Computed values

According to transition-state theory on ωB97M-V//r²SCAN+rVV10, the reaction N-H* + Hf(NEtMe)4 → N-Hf(NEtMe)3* + HNEtMe (Hf(NEtMe)4 = tetrakis(ethylmethylamido)hafnium) at a full inhibitor layer of acetic acid (bound by AcOH + NH2* → C2H3O2* + NH3; 4.3 per nm²), less one molecule per cell, on a-Si3N4 surface bearing 4.3 NH2 groups and 4.3 NH groups per nm² (1.16 nm² cell, gas at 10 Pa) (remark: not checked against measurements; crowded by its periodic images; its edge-sharing tetrahedra may be unusually reactive; one patch of a glass that a learned potential made; the slab has a lower form; with estimated vibrations) has a Arrhenius activation energy of the reaction from the adsorbed state (250 °C) of 1.34 eV and a log10 of the rate constant of the reaction from the adsorbed state in s⁻¹ (250 °C) of 0.1.

At the transition-state theory on optB88-vdW//r²SCAN+rVV10 level, the reaction [C2H3O2]* + WF6 → F* + [C2H3O2]WF5* at a full inhibitor layer of acetic acid (bound by AcOH + OH* → C2H3O2* + H2O; 5.4 per nm²) on non-crystalline Al2O3 with 7.2 surface OH groups per square nanometer (1.11 nm² cell, gas at 10 Pa) (remark: not checked against measurements; an unconfirmed saddle; one patch of a glass that a learned potential made; other bonds change too; the reference layer relaxed to a lower form; the slab has a lower form; with estimated vibrations) shows a Arrhenius activation energy of the reaction from the adsorbed state (400 °C) of 1.37 eV, a log10 of the rate constant of the reaction from the adsorbed state in s⁻¹ (400 °C) of 3.0, a log10 of the reverse rate constant in s⁻¹ (400 °C) of 7.0 and a log10 of the forward rate per site in s⁻¹, ignoring the reverse reaction (400 °C) of -8.1.

At the transition-state theory on HSE06-D3(BJ)//r²SCAN+rVV10 level, the reaction aniline → NHPh* + H* (by N-H scission, opening one of the surface's Si-O bonds) on methylated amorphous SiO2 (a model of SiOCH), with 2.8 Si-CH3 and 1.4 OH per nm² (1.45 nm² cell, gas at 10 Pa) (remark: r2SCAN+rVV10 missed its lab check on sticking probabilities; one patch of a glass that a learned potential made; the slab may have a lower form) shows a Arrhenius activation energy of the reaction from the adsorbed state (250 °C) of 1.39 eV, a log10 of the rate constant of the reaction from the adsorbed state in s⁻¹ (250 °C) of -1.2, a log10 of the reverse rate constant in s⁻¹ (250 °C) of 2.9 and a log10 of the forward rate per site in s⁻¹, ignoring the reverse reaction (250 °C) of -5.4.

According to transition-state theory on r²SCAN+rVV10, the reaction HfI4 → HfI3* + I* at a full inhibitor layer of ethanol (bound by EtOH → C2H5O* + ½ H2; 5.7 per nm²), less one molecule per cell, on pristine Ru(0001) (1.57 nm² cell, gas at 10 Pa) (remark: not checked against measurements; from a constrained structure, not a true saddle; the inhibitors move aside, over an unknown barrier; the rate leaves out the wait in a deeper state, so may be far too fast; the top may be a constrained point on the way into the layer; with estimated vibrations) has a Arrhenius activation energy of the reaction from the adsorbed state (250 °C) of 0.01 eV, a log10 of the prefactor of the reaction from the adsorbed state in s⁻¹ (250 °C) of 12.1, a log10 of the rate constant of the reaction from the adsorbed state in s⁻¹ (250 °C) of 11.9, a log10 of the reverse rate constant in s⁻¹ (250 °C) of -16.8 and a log10 of the reaction probability per collision (250 °C) of -2.3.

At the transition-state theory on rev-vdW-DF2//r²SCAN+rVV10 level, the reaction [C6H6N]* + Mo(NMe2)4 → NMe2* + [C6H6N]Mo(NMe2)3 (Mo(NMe2)4 = tetrakis(dimethylamido)molybdenum) at a full inhibitor layer of aniline (bound by aniline → C6H6N* + ½ H2; 4.5 per nm²) on bare TiN(100) surface (1.78 nm² cell, gas at 10 Pa) (remark: not checked against measurements; from a constrained structure, not a true saddle; its electronic state is in doubt; with estimated vibrations) shows a Arrhenius activation energy of the reaction from the adsorbed state (250 °C) of 4.56 eV and a log10 of the rate constant of the reaction from the adsorbed state in s⁻¹ (250 °C) of -35.9.

At the transition-state theory on rev-vdW-DF2//r²SCAN+rVV10 level, the reaction CH3S* + H2O → MeSH + OH* at a full inhibitor layer of methanethiol (bound by MeSH → CH3S* + ½ H2; 6.1 per nm²) on pristine Cu(111) (1.48 nm² cell, gas at 10 Pa) (remark: r2SCAN+rVV10 missed its lab check on layers' densities and losses; a higher saddle may lie on the way; a lower path may exist) shows a Arrhenius activation energy of the reaction from the adsorbed state (250 °C) of 0.80 eV, a log10 of the rate constant of the reaction from the adsorbed state in s⁻¹ (250 °C) of 2.2, a log10 of the reverse rate constant in s⁻¹ (250 °C) of 13.0 and a log10 of the reaction probability per collision (250 °C) of -10.5.

According to transition-state theory on optB88-vdW//r²SCAN+rVV10, the reaction MoCl5 → MoCl4* + Cl* at a full inhibitor layer of butanethiol (bound by BuSH → C4H9* + S* + ½ H2; 2.7 per nm²), less one molecule per cell, on pristine W(110) (1.48 nm² cell, gas at 10 Pa) (remark: not checked against measurements; an unconfirmed saddle; with estimated vibrations) has a Arrhenius activation energy of the reaction from the adsorbed state (400 °C) of 0.60 eV, a log10 of the rate constant of the reaction from the adsorbed state in s⁻¹ (400 °C) of 8.7, a log10 of the reverse rate constant in s⁻¹ (400 °C) of 7.3 and a log10 of the forward rate per site in s⁻¹, ignoring the reverse reaction (400 °C) of 4.1.

According to transition-state theory on HSE06-D3(BJ)//r²SCAN+rVV10, the reaction Hf(NMe2)4 → HfC8H24N4(H)* (in which the surface's O-H bond parts, with what it took from the surface in brackets; Hf(NMe2)4 = tetrakis(dimethylamido)hafnium) at a full inhibitor layer of aniline (bound by aniline + OH* → C6H6N* + H2O; 4.2 per nm²) on amorphous HfO2 with 6.7 OH per nm² (1.19 nm² cell, gas at 10 Pa) (remark: not checked against measurements; one patch of a glass that a learned potential made; with estimated vibrations) has a Arrhenius activation energy of the reaction from the adsorbed state (250 °C) of 1.53 eV, a log10 of the rate constant of the reaction from the adsorbed state in s⁻¹ (250 °C) of -5.7 and a log10 of the forward rate per site in s⁻¹, ignoring the reverse reaction (250 °C) of -14.1.